DD-r2SCAN gives a tungsten atom occupying an aluminum lattice site in alpha-Al2O3 [R-3c] (in its lowest form at each charge) (remark: the supercell may bias an open shell's anisotropy; not checked against measurements) a slope of the formation energy with tensile biaxial strain in the (001) plane (charge +2, Fermi level at the valence band top) of -76 meV/%, a slope of the formation energy with tensile strain under uniaxial stress along [100] (charge +2, Fermi level at the valence band top, minimum over orientations) of -47 meV/% and a slope of the formation energy with tensile strain under uniaxial stress along [100] (charge +2, Fermi level at the valence band top, maximum over orientations) of 0 meV/%. DFT (r2SCAN) gives an H atom (of a hydroxyl; nearest O at 1.021 and 1.49 Å; its O has In at 2.19 Å (which has 6 O), In at 2.21 Å (6 O), In at 2.26 Å (6 O)) at interstitial H (charge +1; as a hydroxyl; nearest metals Ga at 2.5 Å, Ga at 2.6 Å, In at 2.6 Å, In at 2.7 Å and In at 2.7 Å) in amorphous InGaZnO4 (cooled at 3 K/ps) (remark: such values missed their lab check, which had only other elements; a learned potential made the glass) a quadrupole coupling C_Q of ²H of 0.145 MHz and a field-gradient asymmetry η of 0.08. r2SCAN-D4/SMD//B3LYP-D4 with no outer waters gives the aqueous conversion of [In(C3H4N2)2(H2O)4]³⁺ (octahedral, singlet, ligand bound by 2 ring N, protonated at ring N ×2) to [In(C3H4N2)2(H2O)5]³⁺ (pentagonal bipyramidal, singlet, ligand bound by 2 ring N, protonated at ring N ×2) (balanced by liquid water; ligand, in any protonation state: pyrazole) (remark: not checked against measurements) a standard Gibbs energy change at 25 °C of 11.3 kJ/mol. HISS gives O vacancy in the vicinity of the a-In3GaZn2O8/a-HfO2 interface (2.8 Å into the amorphous In3GaZn2O8 from interface 2, at a site bonded to 3 In + 1 Zn, Fermi level at the VBM of amorphous In3GaZn2O8, against O2 molecules) (remark: one site in one model; a lower structure may be missing; not checked against measurements) a formation energy (charge +2) of -1.23 eV.